crystal; space group; system; theory; remark; result
Pt4Pd4Bi; I4/mmm; (100) surface, 16.9 Å film; HISS; -; D(E) averaged from about 0.2 eV below to about 0.2 eV above EF 0.574 states/eV per atom
Ag1 Al5 Ni4(1 0 1) surface; P4/mmm; 11.3 Å thin film; DFT (r2SCAN); -; D(E) averaged from about 0.2 eV below to about 0.2 eV above EF 0.437 states/eV per atom
Ag2 K1(10-10) surface; P63/mmc; 5.0 Å thin film; DFT-LDA; doubtful; D(E) averaged from about 0.2 eV below to about 0.2 eV above EF 0.317 states/eV per atom
Ag1 Cu4 Zn5(1 1 0) surface; P4/mmm; 8.1 Å thin film; DFT (r2SCAN); doubtful; D(E) averaged from about 0.2 eV below to about 0.2 eV above EF 0.259 states/eV per atom
IrCu3; P63/mmc; (10-10) surface, 13.4 Å film; TASK; -; D(E) averaged from about 0.2 eV below to about 0.2 eV above EF 0.868 states/eV per atom
Ag1 Al3 Cu4(11-20) surface; P3m1; 5.5 Å thin film; DFT (r2SCAN); doubtful: the k-mesh, or the interpolation on it, may be too coarse; D(E) averaged from about 0.2 eV below to about 0.2 eV above EF 0.361 states/eV per atom
Bi4 Ni1(1 0 0) surface; P4/nbm; 13.0 Å thin film; DFT-LDA; doubtful; D(E) averaged from about 0.2 eV below to about 0.2 eV above EF 0.558 states/eV per atom
Bi1 Zr1(1 0 0) surface; P4/nmm; 11.9 Å thin film; rMS-RPBEl; -; D(E) averaged from about 0.2 eV below to about 0.2 eV above EF 0.597 states/eV per atom
Al1 Ga3 La1(1 0 0) surface; I4mm; 11.2 Å thin film; r2SCAN+SOC; -; D(E) averaged from about 0.2 eV below to about 0.2 eV above EF 0.314 states/eV per atom
LaSb; -; (110) film, about 15 Å thick, with Y for the outermost La; DFT (r2SCAN); -; D(E) averaged from about 0.2 eV below to about 0.2 eV above EF 0.394 states/eV per atom
Fe2CoPt3; P2/m; -; HISS; -; "D(E) averaged from about 0.2 eV below to about 0.2 eV above EF 0.290 states/eV per atom; electron spin polarization in an energy window around EF -30.83 %; largest local magnetic moment (spin contribution) 3.507 μB"
Mo4 Nb5(1 1 0) surface; I4/mmm; 13.6 Å thin film; HSE03; -; D(E) averaged from about 0.2 eV below to about 0.2 eV above EF 0.741 states/eV per atom